Calculated properties

Formula; Case; Method; Remark; Result
bare Ru(0001); "reaction Hf(OtBu)4 → C16H35HfO4* + H* (by C-H scission; Hf(OtBu)4 = tetrakis(tert-butoxo)hafnium) at a full inhibitor layer of acetic acid (bound by AcOH → C2H3O2* + ½ H2; 7.6 per nm²), less one molecule per cell,, 1.57 nm² cell, gas at 10 Pa"; transition-state theory on r2SCAN+rVV10; "not checked against measurements; with estimated vibrations"; "Arrhenius activation energy of the reaction from the adsorbed state at 250 °C 1.62 eV; log10 of the pre-exponential factor for the reaction from the adsorbed state in s⁻¹ at 250 °C 11.4; base-10 logarithm of the unimolecular rate constant from the adsorbed state in s⁻¹ at 250 °C -4.3; log10 of the reverse rate constant in s⁻¹ at 250 °C 7.9; log10 of the probability of reaction per gas-surface collision at 250 °C -18.9"
clean TiN(100) surface; "reaction RuO4 → RuO3* + O* at a full inhibitor layer of trichloro(propyl)silane (bound by Si(nPr)Cl3 → SiC3H7Cl2* + Cl*; 1.7 per nm²), cell footprint 1.78 nm², gas pressure set to 10 Pa"; transition-state theory on rev-vdW-DF2//r2SCAN+rVV10; "not checked against measurements; its electronic state is in doubt; with estimated vibrations"; "Arrhenius activation energy of the reaction from the adsorbed state at 250 °C 1.62 eV; base-10 logarithm of the unimolecular rate constant from the adsorbed state in s⁻¹ at 250 °C -2.5; log10 of the reverse rate constant in s⁻¹ at 250 °C 9.4; log10(forward TOF / s⁻¹) at 250 °C, without the back reaction -2.5"
β-Si3N4(0001) with 6.0 OH and 6.0 NH per nm², carrying the product of O-H* + MoF6 → O-MoF5* + HF; reaction MoF5* + H2 → MoHF4* + HF, cell footprint 1.50 nm², gas pressure set to 10 Pa; transition-state theory on rev-vdW-DF2//r2SCAN+rVV10; "not checked against measurements; the slab has a lower form"; "Arrhenius activation energy of the reaction from the adsorbed state at 250 °C 1.43 eV; base-10 logarithm of the unimolecular rate constant from the adsorbed state in s⁻¹ at 250 °C -3.9; log10 of the reverse rate constant in s⁻¹ at 250 °C 7.2; Arrhenius activation energy for product desorption into the gas phase at 250 °C 0.55 eV; log10 of the first-order rate constant for desorption of the gaseous product in s⁻¹ at 250 °C 10.7; log10 of the probability of reaction per gas-surface collision at 250 °C -17.0"
amorphous HfO2 surface with an OH density of 6.7 nm⁻²; reaction AsH3 → AsH2* + H* (with the H going to the surface's O), cell footprint 1.19 nm², gas pressure set to 10 Pa; transition-state theory on r2SCAN+rVV10; "this method missed its lab check on sticking probabilities; one patch of a glass that a learned potential made; other bonds change too"; "Arrhenius activation energy of the reaction from the adsorbed state at 250 °C 0.68 eV; log10 of the pre-exponential factor for the reaction from the adsorbed state in s⁻¹ at 250 °C 11.7; base-10 logarithm of the unimolecular rate constant from the adsorbed state in s⁻¹ at 250 °C 5.2; log10 of the reverse rate constant in s⁻¹ at 250 °C 12.7; log10(forward TOF / s⁻¹) at 250 °C, without the back reaction -1.1"
bare W(110); "reaction Hf(OtBu)4 → C16H35HfO4* + H* (by C-H scission; Hf(OtBu)4 = tetrakis(tert-butoxo)hafnium) at a full inhibitor layer of acetic acid (bound by AcOH → C2H3O2* + ½ H2; 7.4 per nm²), less one molecule per cell,, 1.48 nm² cell, gas at 10 Pa"; transition-state theory on optB88-vdW//r2SCAN+rVV10; "not checked against measurements; a higher saddle may lie on the way; with estimated vibrations"; "Arrhenius activation energy of the reaction from the adsorbed state at 250 °C 3.13 eV; base-10 logarithm of the unimolecular rate constant from the adsorbed state in s⁻¹ at 250 °C -20.4; log10 of the reverse rate constant in s⁻¹ at 250 °C 12.9; log10 of the probability of reaction per gas-surface collision at 250 °C -33.9"
SiOCH, modeled as methylated amorphous SiO2 with 2.8 Si-CH3 and 1.4 OH per nm²; reaction O-H* + Ge2H6 → O-GeH2(GeH3)* + H2, cell footprint 1.45 nm², gas pressure set to 10 Pa; transition-state theory on ωB97M-V//r2SCAN+rVV10; "r2SCAN+rVV10 missed its lab check on sticking probabilities; one patch of a glass that a learned potential made; the slab may have a lower form"; "Arrhenius activation energy of the reaction from the adsorbed state at 250 °C 2.05 eV; base-10 logarithm of the unimolecular rate constant from the adsorbed state in s⁻¹ at 250 °C -7.9; log10 of the reverse rate constant in s⁻¹ at 250 °C -9.9; log10 of the probability of reaction per gas-surface collision at 250 °C -19.9"
amorphous Al2O3 surface with an OH density of 7.2 nm⁻²; reaction OH* + BuCCH → C6H9* + H2O (BuCCH = 1-hexyne), cell footprint 1.11 nm², gas pressure set to 10 Pa; transition-state theory on ωB97M-V//r2SCAN+rVV10; "r2SCAN+rVV10 missed its lab check on sticking probabilities; includes a surface proton's move; one patch of a glass that a learned potential made; the slab has a lower form"; "Arrhenius activation energy of the reaction from the adsorbed state at 250 °C 1.21 eV; base-10 logarithm of the unimolecular rate constant from the adsorbed state in s⁻¹ at 250 °C -0.5"
bare copper(111); "reaction Hf(NMe2)4 → C8H23HfN4* + H* (by C-H scission; Hf(NMe2)4 = tetrakis(dimethylamido)hafnium) at a full inhibitor layer of ethanethiol (bound by EtSH → C2H5S* + ½ H2; 6.1 per nm²), less one molecule per cell,, cell footprint 1.48 nm², gas pressure set to 10 Pa"; transition-state theory on r2SCAN+rVV10; "not checked against measurements; an unconfirmed saddle; with estimated vibrations"; "Arrhenius activation energy of the reaction from the adsorbed state at 250 °C 1.31 eV; log10 of the pre-exponential factor for the reaction from the adsorbed state in s⁻¹ at 250 °C 9.9; base-10 logarithm of the unimolecular rate constant from the adsorbed state in s⁻¹ at 250 °C -2.7; log10 of the probability of reaction per gas-surface collision at 250 °C -15.4"